Simulation summary

[WC] CdHg₃Te₄ (space group Amm2, no. 38) (remark: doubtful: it includes the strain energy of another functional's geometry): ΔH_mix relative to CdTe (P42/mnm) and HgTe (P42/mnm) = 5.578 meV atom⁻¹
[WC] Cd₃HgTe₄ (space group Amm2, no. 38) (remark: doubtful: it includes the strain energy of another functional's geometry): ΔH_mix relative to CdTe (P42/mnm) and HgTe (P42/mnm) = 3.580 meV atom⁻¹
[DFT-r2SCAN] CdHgTe₂ (space group Pmn2₁, no. 31): ΔH_mix relative to CdTe (P42/mnm) and HgTe (P42/mnm) = 3.513 meV atom⁻¹